Computed values

At the r2SCAN+rVV10 level, the reaction Se-Se + HCl → Se-Cl + H-Se of one molecule with one Se-Se bond in amorphous-phase As2Se3 (at one 2.35 Å bond picked for a low transition state and for a low product, with the attacked Se bonded to 1 Se and 1 As, and the leaving Se to 1 Se and 1 As at an angle of 92° to the bond, in the product) (remark: a learned potential made the glass) shows a Bader atomic charge Q of the attacked selenium centre of 0.05 e, a Bader charge on the leaving Se atom of -0.07 e, a Bader charge of the chlorine from the molecule of -0.45 e and a Bader charge q(H) of the transferred atom of -0.06 e.